Calculated properties

[r2SCAN] Sr5Al2Si7 [C2/m]: elastic stiffness C44 = 34.2 GPa, elastic stiffness C55 = 36.7 GPa, elastic stiffness C66 = 30.1 GPa, elastic stiffness C15 = -0.6 GPa, elastic stiffness C25 = 1.6 GPa, elastic stiffness C35 = -4.6 GPa
[r2SCAN] CaNi4As2 [P42/mnm]: absorptive part of the interband relative permittivity at 3 eV = 8.2, absorptive part of the interband relative permittivity at 5 eV = 5.7